{"compound": "MnAl3", "space_group": "I4/mmm", "system": "(213) surface", "method": "r²SCAN", "work function [eV]": 4.25}
{"compound": "Sc2BiTe", "space_group": "Pbcm", "system": "(211) surface", "method": "r²SCAN", "surface energy [J/m²]": 0.82}